* amorphous InGaZnO4 with 6.9 OH per nm², surface O atom (bonded to H and Ga, and to Ti of the adsorbate; 0.9 Å below the adsorbate-free surface's top heavy atom) beside intact adsorbed Ti(NMe2)4, coverage 0.86 per nm²: PBEsol ΔSCF on r2SCAN+rVV10 geometries (remark: its lab check passed, but had no case like this; one small patch, and a learned potential made the glass; the surface is metastable, as it has a lower form) core-level O 1s binding energy (from the vacuum level of the adsorbate-free surface, calibrated to one measured line) 536.04 eV, core-level O 1s binding-energy shift (relative to the substrate's own line) 1.39 eV
* appearance of H⁺ from gaseous H2Se under electron impact (co-products: SeH + 2 e⁻): r2SCAN-D4//ωB97X-D3(BJ) (remark: not checked against measurements) thermochemical threshold energy at 0 K 16.88 eV
* the reaction Mo(PF2)(PF3)3* → Mo(PF2)(PF3)2* + PF3* on Mo(110): rev-vdW-DF2 (remark: this method missed its lab check; no saddle, as the path falls straight to the products) energy of the proposed path's top above the adsorbed reactant 0.27 eV
* otherwise H-covered Si(001)-2×1, reaction Cl* + H* → HCl(g) (recombinative desorption) at the two atoms of one dimer (Si-Cl and Sn-H), 2.36 nm² cell: r2SCAN+rVV10 Cl-H distance at the transition state (a bond that the reaction forms) 1.39 Å, Sn-H distance at the transition state (a bond that the reaction breaks) 2.39 Å, Si-Cl distance at the transition state (a bond that the reaction breaks) 2.49 Å, lower bound on the transition state's imaginary frequency 97 cm-1
* alpha-quartz SiO2 in P3_221, trigonal, Nb substituting for Si (Nb_Si), net spin 1 μB at charge 0 and 2 μB at charge -1: HISS + one-dimensional multiphonon theory with HSE06 coupling (remark: other routes probably dominate; such values missed their lab check badly, and real capture can be far faster) direct multiphonon capture cross-section at 300 K (electron capture at charge 0) 5e-19 cm²
* amorphous HfO2 with 6.7 OH per nm², HfCl4 adsorbed on a full inhibitor layer of ethanol (bound by EtOH + OH* → C2H5O* + H2O; 5.9 per nm²), 1.19 nm² cell, gas at 10 Pa: transition-state theory on HSE06-D3(BJ)//r2SCAN+rVV10 (remark: not checked against measurements; one patch of a glass that a learned potential made; with estimated vibrations) log10 of the equilibrium fractional coverage by the intact molecule, ignoring reactions (250 °C) -6.3
* gas-phase DI channel e⁻ + GeH2I → 2e⁻ + GeHI⁺ + H: CCSD(T)//ωB97X-D3(BJ) (remark: not checked against measurements) thermochemical threshold energy at 0 K 10.88 eV
* pseudomorphic nickel on copper (100), 2 monolayers: r2SCAN+rVV10 work function 5.03 eV, shortest distance from the first layer to substrate Cu 2.50 Å, Bader charge per atom of the first layer -0.01 e, magnitude of the top layer's Hirshfeld spin moment per atom 0.82 μB, top layer's d-band centre relative to the Fermi level -1.70 eV
* TaCp(CO)2 adsorbed on Al-terminated Al3Ta(110): rev-vdW-DF2 (remark: some starts fell apart, so it may be short-lived) C-O bond length within the adsorbate 1.25 Å
* isolated neutral Co–Pd atom pair, lowest electronic state found, relative to the separate atoms: scalar-relativistic r2SCAN (remark: not checked against measurements) interaction energy (0.3 Å apart) 7941.4 eV, interaction energy (0.35 Å apart) 5334.7 eV, interaction energy (0.4 Å apart) 3701.6 eV, interaction energy (0.45 Å apart) 2651.0 eV, interaction energy (0.5 Å apart) 1948.5 eV, interaction energy (0.6 Å apart) 1028.5 eV
* CH2NC(CH3)NC* dissociation to CHNC(CH3)NC* + H* at the (111) surface of rhodium: optB88-vdW//rev-vdW-DF2 (remark: the same calculation in rev-vdW-DF2 missed its lab check) activation barrier from the adsorbed reactant 0.47 eV
* gaseous Zn(SiH3), name: (silyl)zinc: CCSD(T)//ωB97X-D3(BJ) (remark: not checked against measurements) vertical ionization energy 7.07 eV, adiabatic ionization energy 6.83 eV, vertical electron affinity 1.04 eV, adiabatic electron affinity 1.32 eV, anion vertical detachment energy 1.61 eV
* β-Si3N4(0001) with 6.0 NH2 and 6.0 NH per nm², intact adsorbed HF, coverage 0.67 per nm²: r2SCAN on r2SCAN+rVV10 geometries shift of the vacuum level by the adsorbate (relative to the adsorbate-free surface) 0.53 eV
* TaN in P-6m2, WC-type structure, under a constant hydrostatic pressure of 4 GPa, in shear on (0001) along [1-100], other stresses relaxed, stress and strain counted from the hydrostatic state: DFT-r2SCAN (remark: not checked against measurements) ideal shear strength (first peak of the true stress) 30.4 GPa, engineering shear strain at the peak stress 16.1 %
* gas-phase dissociative electron attachment e⁻ + HfCpF2 → HfF2 + Cp⁻: CCSD(T)//ωB97X-D3(BJ) (remark: not checked against measurements; the spin-orbit correction may lower a closed shell slightly too much) thermochemical threshold energy at 0 K 2.38 eV
* CH3N(CH2)CH3* + O* → CH3N(CH)CH3* + OH* on Ru(0001): RPBE//rev-vdW-DF2 (remark: not checked against measurements) reaction energy (each species adsorbed separately) 0.44 eV
* the gas-phase reaction BCl3(SMe2) → BCl3 + Me2S: a collision-limit estimate on r2SCAN-D4//PBE0-D3(BJ) (remark: not checked against measurements) log10 of an upper bound on the high-pressure rate constant in s⁻¹ (200 °C) 10.9, log10 of an upper bound on the high-pressure rate constant in s⁻¹ (300 °C) 12.1, log10 of an upper bound on the high-pressure rate constant in s⁻¹ (400 °C) 13.0
* regular Si-O bond near the interface of SiO2 on Si0.75Ge0.25(001) strained to Si, 0.8 Å into the amorphous SiO2 from interface 1, total charge 0, reaction: Si-O + H2 → Si-H + H-O: r2SCAN+rVV10 (remark: one path at one site in one model; not checked against measurements) forward barrier 3.07 eV, reverse barrier 0.69 eV, reaction energy (final less initial state) 2.38 eV
* RhSi in P2_13, cubic, unsupported Ø 1.06 nm nanowire with [100] axial orientation, made, 32 atoms per repeat, as Rh16Si16, 300 K, current along the wire, by projection on atomic spheres: DFT-r2SCAN share of the ballistic conductance (on the undercoordinated atoms) 66.0 %
* wurtzite AlN alloyed with B and Y at 16.7% and 16.7% of the cation sites, respectively, stress-free, one quasi-random Al32B8Y8N48 cell, single domain: DFT-PBEsol (remark: the same calculation in r2SCAN+rVV10 missed its lab check) piezoelectric constant d33 11.6 pm/V, piezoelectric constant d31 -5.2 pm/V, piezoelectric constant d15 -4.2 pm/V, piezoelectric constant d33,f of a clamped film (along c) 7.38 pm/V
* hydroxylated α-Al2O3(0001) (5.1 terminal OH/nm², 5.1 bridging OH/nm²), surface Al atom (bonded to 6 O; 3.3 Å below the surface's top heavy atom; one of 14 alike): PBEsol ΔSCF on r2SCAN+rVV10 geometries core-level Al 2p3/2 binding-energy shift (relative to the substrate's own line) -0.24 eV
* Si, N–Pt defect pair (N_Si–Pt_Si), charge 0, spin 1/2, about C1 symmetry, nucleus: Si with 4 Si at 2.35 to 2.37 Å, 5.96 Å from the atom with the most spin: PBEsol on HSE06 geometries (remark: this charge is never the stable one) net spin on the atom (in its Voronoi cell) 0.025 electrons
* the aqueous cleavage of the B-O bond of B(OH)2-OSi(OH)3 (a cluster model of borosilicate glass) by water (helped by H2PO4⁻), 3 further explicit waters, etchant at 1 mol/L, an alternative to the lowest path found, associative path: PBE0-D3(BJ)/SMD//B3LYP-D4 (remark: this method missed its lab check) Gibbs energy barrier at 25 °C (largest rise from the reactants or any minimum reached first) 29.2 kJ/mol
* gas-phase dissociative ionization e⁻ + SiF2(SMe) → SiF(SMe)⁺ + F + 2 e⁻: r2SCAN-D4//ωB97X-D3(BJ) (remark: not checked against measurements) thermochemical threshold energy at 0 K 13.61 eV